First-principles data

formula, space group, functional, result
Li₅ON, #166, DFT-r2SCAN, computed band gap 2.15 eV
RbPdF₄, #123, DFT-r2SCAN, ΔHf -2.05 eV/atom
Ra₂MgWO₆, #225, DFT-r2SCAN, ρ_calc 8.97 g/cm3; energy relative to competing phases -24 meV per atom; cohesive energy of the solid 5.87 eV/atom
Ba₂H₃PO₄(HPO₃)₂, #1, DFT-r2SCAN, ΔHf -2.13 eV/atom
MnNbWO₆, #102, DFT-PBE, maximum on-site magnetic moment 3.55 μB; μ0M 0.00 T; energy of the lowest non-ferromagnetic order relative to the ferromagnetic state -8.8 meV per magnetic atom
Cu₂In₂SiS₆, #9, DFT-HSE06, ΔHf -0.63 eV/atom
LaPdSnGe₂, #99, DFT-PBEsol, ΔHf -0.71 eV/atom
Rb₂Pt₃Te₄, #69, r2SCAN+rVV10, magnetic moment 0.00 μ_B/atom